Simulation summary

vdW-DF3-opt2 predicts that TiTe₂Se [P2₁/m] (remark: doubtful: it includes the strain energy of another functional's geometry) has a ΔE_mix vs. P21/m TiSe₃ and P21/m TiTe₃ of -23.79 meV/atom.